Simulation summary

Compound; Space group; Method; Strongest infrared line wavenumber [1/cm]; Highest infrared intensity among the vibrational modes [km/mol]; sum of IR intensities [km/mol]; Highest infrared-active longitudinal optical mode frequency [1/cm]
CaSeSrTe; R3m; r2SCAN+rVV10 and r2SCAN; 159; 554; 925; 235
CaO₆SnTi₂; Amm2; r2SCAN meta-GGA; 309; 2972; 12706; 891
Ho3CuSiS7; P63; r2SCAN meta-GGA; 259; 1172; 4922; 574
Mg(VO)2(PO4)2; C2/m; r2SCAN+U and HSE06; 932; 2859; 13471; 1295